AlN(10-10) with full NH2 coverage of the surface Al sites and full H coverage of the surface N sites (one per site), reaction N-AlMe(OiPr)* + H → N-AlMe(OCMe2)* + H2 (hydrogen abstraction by a radical; following N-H* + AlMe2(OiPr) → N-AlMe(OiPr)* + CH4; the grafted Al is bonded to one N and one NH2 of the surface), lateral cell area of 0.93 nm² / RPBE//r2SCAN+rVV10 (remark: not checked against measurements) / reaction energy ΔE, separated reactants → separated products -0.68 eV / ΔE_rxn from the separated reactants to the adsorbed products, prior to desorption -0.65 eV / desorption energy of the volatile product -0.03 eV
gaseous MoCp2Me, name: bis(cyclopentadienyl)(methyl)molybdenum / ωB97M-V without VV10//ωB97X-D3(BJ) (remark: not checked against measurements) / mean static electronic polarisability 22.5 Å3
the gas-phase reaction BH2(NiPr2) → BH2 + NiPr2 / CCSD(T)//PBE0-D3(BJ) (remark: not checked against measurements) / BDE_298 544.2 kJ/mol
amorphous multicomponent oxide with In, Ga and Zn cations in a mole ratio of 1:1:2, Zn atom (bonded to 4 O; 3.71 Å from the defect) at an O vacancy holding one H (charge +1; as H on metal; the missing O was bonded to 1 Ga and 2 Zn; nearest metals Zn at 1.7 Å, Zn at 1.8 Å, Ga at 2.6 Å, Zn at 3.1 Å and Ga at 3.2 Å) / LAK on r2SCAN geometries (remark: such values missed their lab check; a learned potential made the glass) / electric quadrupole interaction constant C_Q(⁶⁷Zn) 29.1 MHz
gaseous GeMe3Br, name: bromotrimethylgermane / ωB97X-D3(BJ) / net Hirshfeld charge on the Ge atom 0.40 e / charge per CH3 ligand (Hirshfeld) -0.07 e / net Hirshfeld charge on the Br atom -0.21 e
bare Cu(111), reaction Hf(OtBu)4 → C16H35HfO4* + H* (by C-H scission; Hf(OtBu)4 = tetrakis(tert-butoxo)hafnium) at a full inhibitor layer of butanethiol (bound by BuSH → C4H9S* + ½ H2; 6.1 per nm²), 1.48 nm² cell, gas at 10 Pa / transition-state theory on rev-vdW-DF2//r2SCAN+rVV10 (remark: not checked against measurements; a surface atom is drawn up, over an unknown barrier; from a constrained structure, not a true saddle; with estimated vibrations) / Arrhenius activation energy E_a with the adsorbed state as initial state, T = 250 °C 4.04 eV / lg(k/s⁻¹) for the reaction starting from the adsorbed state, 250 °C -27.4 / log10 of the reaction probability per surface collision at 250 °C -44.4
dissociative ionization of gas-phase GeCl4(NH3) by electron impact to give GeCl3(NH3)⁺ + Cl + 2e⁻ / B2GP-PLYP-D3(BJ)//ωB97X-D3(BJ) (remark: not checked against measurements) / 0 K thermochemical limit for the reaction 9.77 eV
Cu_6 cluster on H-terminated Si0.5Ge0.5(100)-(2×1) (one H per dimer atom), most stable configuration found, no reaction with the surface / r2SCAN+rVV10 (remark: this method missed its lab check; a larger cell may hold a lower, longer shape; rests on an intact structure that is metastable against reacting with the surface) / formation energy per metal atom (reference: bulk metal) 1.29 eV / average binding energy per atom of the supported cluster, free-atom reference (positive = bound) 2.85 eV / binding energy relative to separate adsorbed clusters of 4 and 2 atoms (positive if bound) 1.07 eV / binding energy relative to separate adsorbed clusters of 3 and 3 atoms (positive if bound) 1.26 eV
the gas-phase reaction Ir(acac)3 → Ir(acac)2 + acac, acac: acetylacetonato / PBE0-D3(BJ) (remark: not checked against measurements) / BDE_298 304.3 kJ/mol / reaction entropy change at 298 K, 1 bar 233 J/(mol K)
amorphous indium zinc oxide with an atomic In:Zn ratio of 1:1, O atom (bonded to 4 In; 3.07 Å from the defect) at interstitial H (charge -1; as a hydroxyl; nearest metals In at 2.3 Å, In at 2.7 Å, Zn at 2.8 Å, In at 2.8 Å and Zn at 3.0 Å) / DFT-r2SCAN (remark: not checked against measurements; a learned potential made the glass; it may ionize in a larger cell; metals trap two of the electrons, and in HSE06 such forms are almost never as stable as charge +1; includes a lasting rearrangement of the glass; without the cell's charged background, about 0.2 eV higher per unit of positive charge; with the core hole its sign may differ) / initial-state ΔBE(O 1s) vs. the O mean in the defect-free film -0.06 eV / O 1s BE shift (initial state only, same atom, defective minus pristine) 0.01 eV
chlorine incorporated in place of oxygen in an amorphous oxide of In, Ga and Zn in the atomic ratio 1:1:4, on O site, pre-defect bond distances to Ga/Zn/Zn = 1.82/1.90/1.94 Å, E_C − E_F = 0, w.r.t. ½Cl2 and ½O2 / DFT-r2SCAN (remark: a learned potential made the glass; not checked against measurements; one site in one model) / energy of formation for charge state +1 1.29 eV / energy of formation for charge state -1 2.43 eV
diamond-cubic Ge [Fd-3m], lattice vacancy (VGe), energetically preferred configuration in each charge state / DD-r2SCAN (remark: the spin is unsure) / relaxation volume in charge state -1 with the Fermi level at the valence band maximum -15.4 Å3 / relaxation volume ΔV_rel of the -1 charge state, Fermi energy at the conduction band edge -23.1 Å3 / slope of defect formation energy vs. (001) biaxial tensile strain, charge state -1, Fermi level at VBM 92 meV/% / linear coefficient of E_f(ε) for uniaxial stress in the [110] direction, ε > 0 in tension, charge state -1, ε_F at the VBM 45 meV/%
aqueous [Zr(H2NSO3)(OH)3(H2O)3], capped octahedral, singlet, ligand bound by 1 sulfuryl O; ligand, in any protonation state: sulfamate / ωB97M-V/SMD//B3LYP-D4 with no outer waters / Wiberg bond order from Zr to the ligand's sulfuryl O 0.34 / smallest Zr–O(hydroxide) Wiberg bond index (WBI) 0.79 / highest WBI among the Zr–OH bonds 0.82 / lowest Zr–OH2 Wiberg bond index 0.29 / Zr–H₂O Wiberg bond order (highest value) 0.31
C–In pair (neutral atoms, isolated), for the lowest-energy unrestricted determinant found / scalar-relativistic Hartree-Fock (remark: unlike r2SCAN's) / number of spin-up minus spin-down electrons with the atoms 1.6 Å apart 3
bimolecular gas-phase exchange Nb(CH3)3Cl2 + Si2H6 → NbH(CH3)2Cl2 + CH3SiH2SiH3 / transition-state theory with Eckart tunneling on ωB97M-V//ωB97X-D3(BJ) (remark: not checked against measurements) / log10 of the high-pressure-limit rate constant (cm³ molecule⁻¹ s⁻¹) at 100 °C -31.9 / log10 of the high-pressure-limit rate constant (cm³ molecule⁻¹ s⁻¹) at 200 °C -28.4 / log10 of the high-pressure-limit rate constant (cm³ molecule⁻¹ s⁻¹) at 300 °C -26.2 / log10 of the high-pressure-limit rate constant (cm³ molecule⁻¹ s⁻¹) at 400 °C -24.5
a-InGaZnO4 with 6.9 OH/nm², reaction O-Mg(C5H5)* + H2O → O-Mg(OH)* + CpH (co-reactant's ligand exchange; following O-H* + MgCp2 → O-Mg(C5H5)* + CpH; the grafted Mg is bonded to one O and one OH of the surface), lateral cell area of 1.16 nm² / rev-vdW-DF2//r2SCAN+rVV10 (remark: r2SCAN+rVV10 missed its lab check on barriers; one patch of a glass that a learned potential made) / energy barrier measured from the adsorbed state 0.55 eV / saddle-point energy relative to the separated reactants -0.32 eV / reverse reaction barrier relative to the adsorbed product state 0.23 eV / overall energy barrier including desorption (largest rise from any state to a later one) 1.03 eV
polar orthorhombic ZrO2 (S.G. 29, Pca21), 1.56% O site vacancies, uncompensated, Zr32O63 supercell, +2% biaxial strain in the (111) film plane / DFT-PBEsol (remark: not checked against measurements) / average low-frequency dielectric constant at constant strain 29.1 / static dielectric constant normal to the film at fixed strain 27.9 / mean optical dielectric constant 5.79 / static dielectric constant along the long a axis at fixed strain 24.0 / ε_22^S (static) 31.8 / low-frequency dielectric constant along [001], the polar axis, at constant strain 31.6
amorphous In-Ga oxide (In:Ga = 1:1), O atom (bonded to 3 Ga; 3.22 Å from the defect) at an O vacancy (charge 0; the missing O was bonded to 2 In and 1 Ga; nearest metals In at 1.8 Å, In at 2.3 Å, Ga at 3.0 Å, Ga at 3.1 Å and Ga at 3.3 Å) / DFT-r2SCAN (remark: not checked against measurements; a learned potential made the glass; with the core hole its sign may differ) / initial-state ΔBE(O 1s) vs. the O mean in the defect-free film 0.28 eV / O 1s BE shift (initial state only, same atom, defective minus pristine) -0.06 eV
monoclinic HfO2 [P21/c], interstitial H next to interstitial H, net spin 0 μB at charge 0 and 1 μB at charge -1 / DFT-r2SCAN (remark: one charge is never the lowest (negative U); one vibration describes it poorly; one charge would lose its carrier to a band; such values missed their lab check) / mean number of phonons emitted (Huang–Rhys factor) on relaxing in charge state 0 from the charge -1 geometry 16 / ħΩ (charge 0, 0/-1 configuration coordinate) 90 meV / ħΩ (charge -1, 0/-1 configuration coordinate) 70 meV
diamond cubic Si, nitrogen–carbon complex (N_i–C_Si), charge 0, spin 1/2, about C1 symmetry, nucleus: Si with 4 Si at 2.36 to 2.45 Å, 3.37 Å from the atom with the most spin / PBEsol on HSE06 geometries (remark: the isotropic part lacks core polarization) / isotropic hyperfine interaction with the ²⁹Si nucleus -61.6 MHz / axial spin-dipolar term b of the ²⁹Si A-tensor (A∥ = a_iso + 2b) 1.40 MHz
3C-SiC, hydrogen–oxygen complex (H_i–O_C), energetically preferred configuration in each charge state / DFT-HSE06 (remark: not checked against measurements) / lowest principal value of the force dipole tensor at defect charge q = +1, Fermi level at the top of the valence band (positive when it dilates the crystal) 1.2 eV / P_2 (principal elastic dipole components ordered P_1 ≤ P_2 ≤ P_3, positive = expansive), q = +1, E_F = E_VBM 1.6 eV / maximum eigenvalue of the elastic dipole tensor P_ij for q = +1 and E_F = E_VBM (positive = expansive) 12.7 eV
gaseous ScCp2(OH) / PBE0-D3(BJ) / total dipole moment 1.32 D / E(HOMO) -6.33 eV / theoretical ε_LUMO − ε_HOMO 5.04 eV / ZPE 476.2 kJ/mol / standard molar entropy S°_m(298 K) 450 J/(mol K) / harmonic wavenumber of the strongest infrared band 804 cm^-1
Ta(NtBu)(NEt2)3 adsorbed on bare Mo(110), coverage 0.65 per nm², intact / r2SCAN+rVV10 / shortest interfacial Ta-Mo bond, adsorbate Ta to substrate Mo 2.72 Å / shortest interfacial C-Mo bond, adsorbate C to substrate Mo 2.58 Å / shortest interfacial N-Mo bond, adsorbate N to substrate Mo 2.06 Å / shortest interfacial H-Mo bond, adsorbate H to substrate Mo 2.08 Å / largest change in tantalum-nitrogen bond length on adsorption 0.350 Å / largest change in carbon-nitrogen bond length on adsorption 0.056 Å
H–K pair (neutral atoms, isolated), lowest-energy electronic solution found, vs. two non-interacting atoms / scalar-relativistic MP2 (remark: not checked against measurements) / E_int at R = 0.05 Å 3924.9 eV / E_int at R = 0.07 Å 2515.8 eV / E_int at R = 0.1 Å 1507.6 eV / E_int at R = 0.125 Å 1068.1 eV / E_int at R = 0.15 Å 796.4 eV / E_int at R = 0.2 Å 493.7 eV